PBEsol gives the silicon (001) surface after addition of 1 C, 2 F and 1 H and removal of 1 Si (geometry 401387) an energy relative to the initial configuration of -7.15 eV.

PBEsol predicts that HfO2: polar orthorhombic HfO2 with 2 O, 1 Zr and 2 H added, and 1 Hf removed, in charge state +2, structure fbf60f has an energy relative to the initial configuration of -0.93 eV.